Relaxed structures from a DFT study of O2 adsorbed on bare amorphous HfO2

They can include metastable forms and reference structures, such as a clean host or a free molecule. Learned potentials proposed many of the starting structures, and made any amorphous part.

A slab (H6Hf28O61, net moment 2 μB), relaxed in r2SCAN+rVV10 with the first 49 atoms held:
95
Lattice="11.0452 0 0 -0.3012 10.8186 0 0 0 28" pbc="T T F"
H 3.936 6.808 5
O 4.146 7.473 5.655
H 0.503 1.544 6.021
H 2.618 3.776 6.006
O 1.034 0.885 6.479
O 1.971 3.436 6.627
H 6.892 8.544 6.691
O 1.544 9.102 6.869
O 9.528 8.735 7.066
Hf 3.057 7.979 7.209
H 4.377 10.627 7.22
O 2.018 6.307 7.3
O 4.565 9.685 7.311
O 6.901 8.257 7.61
Hf -0.088 9.996 7.559
O 10.165 4.413 7.75
Hf 2.333 1.742 7.914
O 4.261 1.958 7.916
Hf 1.026 4.792 7.981
H 6.879 6.044 7.958
O 9.872 0.572 8.287
O 6.962 5.309 8.578
O 7.571 2.533 8.751
Hf 8.725 8.243 8.782
O 1.72 0.124 8.932
Hf 5.617 9.168 9.042
O 1.548 3.061 9.13
Hf 8.717 4.309 9.109
O 3.958 7.954 9.117
Hf 5.618 2.347 9.356
O 9.403 6.454 9.389
O 10.53 9.066 9.431
O 5.564 0.263 9.567
Hf 8.797 1.012 9.78
O 7.66 9.826 9.836
O 0.983 5.385 9.872
O 5.046 4.194 9.951
O 6.887 7.56 9.973
O 9.74 2.813 10.215
Hf 6.206 5.764 10.69
O 1.466 8.172 10.661
Hf 0.733 10.249 10.7
Hf -0.152 6.857 10.828
Hf 0.517 3.438 10.92
O 7.726 4.499 10.956
O 4.279 2.079 11.061
O 6.846 1.814 11.203
Hf 3.387 7.977 11.179
O 5.192 9.052 11.168
O 9.953 0.185 11.289
O 4.148 6.13 11.334
O 0.997 1.499 11.381
O 2.827 10.186 11.499
Hf 5.108 0.283 11.631
O 10.297 5.053 11.601
Hf 3.984 3.958 11.729
O 9.423 8.084 11.85
Hf 7.38 8.725 11.751
O 2.009 4.162 12.172
O 6.754 6.896 12.414
Hf 7.415 3.094 12.647
O 5.732 4.433 12.635
O 6.661 10.443 12.58
O 0.478 9.921 12.772
O 0.499 6.814 12.912
Hf 10.751 1.039 13.032
O -0.072 3.13 13.187
O 3.056 8.13 13.27
O 8.752 1.661 13.406
O 4.437 0.301 13.509
O 3.776 2.934 13.546
Hf 10.328 5.121 13.586
O 8.352 4.696 13.703
Hf 10.236 8.572 13.805
O 7.915 8.668 13.942
Hf 2.324 10.18 13.897
Hf 1.91 3.33 14.044
O 1.544 1.278 14.124
O 6.279 2.472 14.198
Hf 7.535 6.524 14.203
Hf 1.982 6.809 14.327
Hf 7.637 10.781 14.273
O 9.671 10.447 14.447
O 3.348 5.262 14.475
O 9.546 6.774 14.622
Hf 5.053 4.165 14.779
O 0.864 4.973 14.842
O 0.979 8.489 14.91
Hf 4.913 1.067 15.323
O 6.219 5.725 15.347
O 6.626 0.132 15.693
O 3.105 10.602 15.67
O 4.476 2.852 16.132
O 3.044 7.281 16.497
O 3.042 8.263 17.2

A slab (H6Hf28O61, net moment 2 μB), relaxed in r2SCAN+rVV10 with the first 49 atoms held:
95
Lattice="11.0452 0 0 -0.3012 10.8186 0 0 0 28" pbc="T T F"
H 3.936 6.808 5
O 4.146 7.473 5.655
H 0.503 1.544 6.021
H 2.618 3.776 6.006
O 1.034 0.885 6.479
O 1.971 3.436 6.627
H 6.892 8.544 6.691
O 1.544 9.102 6.869
O 9.528 8.735 7.066
Hf 3.057 7.979 7.209
H 4.377 10.627 7.22
O 2.018 6.307 7.3
O 4.565 9.685 7.311
O 6.901 8.257 7.61
Hf -0.088 9.996 7.559
O 10.165 4.413 7.75
Hf 2.333 1.742 7.914
O 4.261 1.958 7.916
Hf 1.026 4.792 7.981
H 6.879 6.044 7.958
O 9.872 0.572 8.287
O 6.962 5.309 8.578
O 7.571 2.533 8.751
Hf 8.725 8.243 8.782
O 1.72 0.124 8.932
Hf 5.617 9.168 9.042
O 1.548 3.061 9.13
Hf 8.717 4.309 9.109
O 3.958 7.954 9.117
Hf 5.618 2.347 9.356
O 9.403 6.454 9.389
O 10.53 9.066 9.431
O 5.564 0.263 9.567
Hf 8.797 1.012 9.78
O 7.66 9.826 9.836
O 0.983 5.385 9.872
O 5.046 4.194 9.951
O 6.887 7.56 9.973
O 9.74 2.813 10.215
Hf 6.206 5.764 10.69
O 1.466 8.172 10.661
Hf 0.733 10.249 10.7
Hf -0.152 6.857 10.828
Hf 0.517 3.438 10.92
O 7.726 4.499 10.956
O 4.279 2.079 11.061
O 6.846 1.814 11.203
Hf 3.387 7.977 11.179
O 5.192 9.052 11.168
O 9.953 0.184 11.289
O 4.147 6.13 11.334
O 0.996 1.499 11.381
O 2.828 10.186 11.495
Hf 5.106 0.282 11.631
O 10.297 5.053 11.601
Hf 3.984 3.958 11.729
Hf 7.379 8.725 11.751
O 9.423 8.085 11.851
O 2.009 4.162 12.173
O 6.753 6.897 12.413
Hf 7.416 3.093 12.647
O 5.732 4.433 12.634
O 6.661 10.442 12.58
O 0.479 9.92 12.774
O 0.5 6.814 12.909
Hf 10.75 1.039 13.032
O -0.072 3.13 13.188
O 3.058 8.13 13.27
O 8.752 1.66 13.406
O 4.438 0.298 13.51
O 3.776 2.934 13.547
Hf 10.327 5.12 13.586
O 8.351 4.696 13.704
Hf 10.236 8.573 13.806
O 7.914 8.667 13.944
Hf 2.324 10.185 13.905
Hf 1.909 3.331 14.045
O 1.543 1.279 14.123
O 6.28 2.471 14.198
Hf 7.535 6.524 14.203
Hf 1.98 6.811 14.321
Hf 7.634 10.781 14.273
O 9.669 10.447 14.447
O 3.349 5.262 14.477
O 9.546 6.773 14.62
Hf 5.054 4.165 14.778
O 0.864 4.975 14.841
O 0.98 8.482 14.914
Hf 4.911 1.068 15.325
O 6.214 5.731 15.346
O 6.622 0.125 15.692
O 3.1 10.615 15.672
O 4.48 2.856 16.134
O 3.247 7.396 16.419
O 4.276 8.025 16.465

A slab (H6Hf28O61, net moment 2 μB), relaxed in r2SCAN+rVV10 with the first 49 atoms held:
95
Lattice="11.0452 0 0 -0.3012 10.8186 0 0 0 28" pbc="T T F"
H 3.936 6.808 5
O 4.146 7.473 5.655
H 0.503 1.544 6.021
H 2.618 3.776 6.006
O 1.034 0.885 6.479
O 1.971 3.436 6.627
H 6.892 8.544 6.691
O 1.544 9.102 6.869
O 9.528 8.735 7.066
Hf 3.057 7.979 7.209
H 4.377 10.627 7.22
O 2.018 6.307 7.3
O 4.565 9.685 7.311
O 6.901 8.257 7.61
Hf -0.088 9.996 7.559
O 10.165 4.413 7.75
Hf 2.333 1.742 7.914
O 4.261 1.958 7.916
Hf 1.026 4.792 7.981
H 6.879 6.044 7.958
O 9.872 0.572 8.287
O 6.962 5.309 8.578
O 7.571 2.533 8.751
Hf 8.725 8.243 8.782
O 1.72 0.124 8.932
Hf 5.617 9.168 9.042
O 1.548 3.061 9.13
Hf 8.717 4.309 9.109
O 3.958 7.954 9.117
Hf 5.618 2.347 9.356
O 9.403 6.454 9.389
O 10.53 9.066 9.431
O 5.564 0.263 9.567
Hf 8.797 1.012 9.78
O 7.66 9.826 9.836
O 0.983 5.385 9.872
O 5.046 4.194 9.951
O 6.887 7.56 9.973
O 9.74 2.813 10.215
Hf 6.206 5.764 10.69
O 1.466 8.172 10.661
Hf 0.733 10.249 10.7
Hf -0.152 6.857 10.828
Hf 0.517 3.438 10.92
O 7.726 4.499 10.956
O 4.279 2.079 11.061
O 6.846 1.814 11.203
Hf 3.387 7.977 11.179
O 5.192 9.052 11.168
O 9.957 0.18 11.289
O 4.139 6.128 11.336
O 0.999 1.497 11.382
O 2.831 10.189 11.493
Hf 5.106 0.281 11.63
O 10.296 5.051 11.598
Hf 3.981 3.959 11.727
Hf 7.379 8.725 11.752
O 9.425 8.083 11.855
O 2.006 4.172 12.183
O 6.746 6.901 12.415
O 5.725 4.438 12.635
O 6.658 10.438 12.586
Hf 7.404 3.092 12.652
O 0.486 9.91 12.782
O 0.495 6.809 12.897
Hf 10.749 1.032 13.032
O -0.078 3.122 13.177
O 3.055 8.14 13.264
O 8.749 1.656 13.406
O 4.436 0.326 13.509
O 3.768 2.969 13.559
Hf 10.317 5.107 13.582
O 8.342 4.699 13.681
Hf 10.238 8.567 13.81
O 7.925 8.665 13.944
Hf 2.342 10.185 13.907
Hf 1.896 3.317 14.049
O 1.542 1.276 14.122
O 6.273 2.48 14.203
Hf 7.537 6.524 14.202
Hf 1.968 6.803 14.288
Hf 7.641 10.776 14.276
O 9.677 10.441 14.45
O 3.364 5.318 14.559
O 9.549 6.763 14.616
Hf 5.048 4.181 14.799
O 0.863 4.965 14.825
O 0.992 8.443 14.935
Hf 4.922 1.072 15.335
O 6.247 5.714 15.36
O 6.639 0.14 15.697
O 3.109 10.616 15.668
O 4.484 2.855 16.144
O 9.518 3.436 16.145
O 10.161 2.417 16.208

A slab (H6Hf28O61, net moment 2 μB), relaxed in r2SCAN+rVV10 with the first 49 atoms held:
95
Lattice="11.0452 0 0 -0.3012 10.8186 0 0 0 28" pbc="T T F"
H 3.936 6.808 5
O 4.146 7.473 5.655
H 0.503 1.544 6.021
H 2.618 3.776 6.006
O 1.034 0.885 6.479
O 1.971 3.436 6.627
H 6.892 8.544 6.691
O 1.544 9.102 6.869
O 9.528 8.735 7.066
Hf 3.057 7.979 7.209
H 4.377 10.627 7.22
O 2.018 6.307 7.3
O 4.565 9.685 7.311
O 6.901 8.257 7.61
Hf -0.088 9.996 7.559
O 10.165 4.413 7.75
Hf 2.333 1.742 7.914
O 4.261 1.958 7.916
Hf 1.026 4.792 7.981
H 6.879 6.044 7.958
O 9.872 0.572 8.287
O 6.962 5.309 8.578
O 7.571 2.533 8.751
Hf 8.725 8.243 8.782
O 1.72 0.124 8.932
Hf 5.617 9.168 9.042
O 1.548 3.061 9.13
Hf 8.717 4.309 9.109
O 3.958 7.954 9.117
Hf 5.618 2.347 9.356
O 9.403 6.454 9.389
O 10.53 9.066 9.431
O 5.564 0.263 9.567
Hf 8.797 1.012 9.78
O 7.66 9.826 9.836
O 0.983 5.385 9.872
O 5.046 4.194 9.951
O 6.887 7.56 9.973
O 9.74 2.813 10.215
Hf 6.206 5.764 10.69
O 1.466 8.172 10.661
Hf 0.733 10.249 10.7
Hf -0.152 6.857 10.828
Hf 0.517 3.438 10.92
O 7.726 4.499 10.956
O 4.279 2.079 11.061
O 6.846 1.814 11.203
Hf 3.387 7.977 11.179
O 5.192 9.052 11.168
O 9.953 0.184 11.289
O 4.147 6.13 11.334
O 0.996 1.499 11.381
O 2.827 10.186 11.495
Hf 5.106 0.282 11.631
O 10.297 5.053 11.601
Hf 3.984 3.958 11.729
Hf 7.379 8.725 11.751
O 9.423 8.085 11.851
O 2.009 4.162 12.173
O 6.753 6.897 12.413
Hf 7.416 3.093 12.647
O 5.732 4.433 12.634
O 6.66 10.442 12.58
O 0.479 9.92 12.774
O 0.499 6.814 12.91
Hf 10.75 1.039 13.032
O -0.072 3.13 13.188
O 3.058 8.13 13.27
O 8.752 1.661 13.406
O 4.437 0.299 13.509
O 3.776 2.933 13.547
Hf 10.327 5.12 13.586
O 8.351 4.696 13.704
Hf 10.236 8.573 13.806
O 7.914 8.668 13.944
Hf 2.323 10.185 13.905
Hf 1.909 3.331 14.045
O 1.543 1.279 14.123
O 6.28 2.472 14.198
Hf 7.534 6.525 14.203
Hf 1.98 6.811 14.321
Hf 7.634 10.781 14.273
O 9.669 10.447 14.447
O 3.349 5.261 14.475
O 9.546 6.774 14.62
Hf 5.054 4.165 14.777
O 0.864 4.975 14.841
O 0.98 8.482 14.913
Hf 4.911 1.068 15.324
O 6.213 5.732 15.345
O 6.622 0.126 15.692
O 3.1 10.614 15.672
O 4.479 2.856 16.133
O 3.234 7.378 16.426
O 4.247 8.031 16.483
